{"formula": "cubic CaCu6O8", "sg": "Fm-3m, cubic", "case": "iron-for-copper substitution (FeCu), 1-in-24 replacement", "xc": "r2SCAN", "spin polarization near EF [%]": 9.50, "total spin moment ms of the cell [μB]": 3.082, "highest spin moment of any atom [μB]": 2.509}